Compound, Symmetry, Case, Theory, Density of electronic states g(E) within roughly 0.4 eV on either side of the Fermi level [states/eV per atom]
NbSnPtS6, -, two-dimensional structure, optB88-vdW, 0.360
RuPtCu2Al8, C222, "neutral Pt-on-Cu antisite (next to 8 Al and 2 Ru), 36-atom cell", rSCAN, 0.386